| Crystal | Symmetry | System | Functional | Result |
|---|---|---|---|---|
| HfTiC2 | R-3m | dilute Ni solute | r2SCAN | solution energy of Ni 1.42 eV; Ni dissolution enthalpy under solute-saturated conditions 1.70 eV; lattice volume change per dissolved nickel atom 8.6 Å³ |
| tetragonal Cu1 Ga1 Mg2 Se4 | I-42m | (102) slab | r2SCAN | E<sub>surf</sub> 0.50 J/m^2 |